Computed values

| formula | symmetry | method | B0 [GPa] |
|---|---|---|---|
| LiNiO2 | P4/mmm | CHGNet 0.3.0 (machine-learned potential) | 115 |
| Ni6SiGe2 | P-6 | PET-OMat-S (machine-learned potential) | 175 |
| ordered Hf0.5Zr0.5 | No. 166 | PET-OMat-S (machine-learned potential) | 87 |
| NaLiTa2O6 | No. 225 | MACE-MPA-0+D3(BJ) (machine-learned potential) | 194 |